Calculated properties

We ran r2SCAN on Ti2VNi9 in P4/mmm and found that its Ti 3d partial density of states at the Fermi level per eV per Ti atom is 0.17, its V 3d partial density of states at the Fermi level per eV per V atom is 1.51 and its Ni 3d partial density of states at the Fermi level per eV per Ni atom is 0.17.

When triclinic Ni₅Cu₃Zn₃ in P1, No. 1 is calculated with r2SCAN, the Ni 3d partial density of states at the Fermi level per eV per Ni atom is 0.87, the Cu 3d partial density of states at the Fermi level per eV per Cu atom is 0.11 and the Zn 3d partial density of states at the Fermi level per eV per Zn atom is 0.011.

When cubic SrMg₂₂Zn₆ in Fm-3m, No. 225 is calculated with r2SCAN, the Sr 4d partial density of states at the Fermi level per eV per Sr atom is 1.21 and the Zn 3d partial density of states at the Fermi level per eV per Zn atom is 0.004.

When orthorhombic La₃ZnN in Pnma, No. 62 is calculated with r2SCAN+rVV10, the La 5d partial density of states at the Fermi level per eV per La atom is 0.51, the La 4f partial density of states at the Fermi level per eV per La atom is 0.040, the Zn 3d partial density of states at the Fermi level per eV per Zn atom is 0.009 and the N 2p partial density of states at the Fermi level per eV per N atom is 0.029.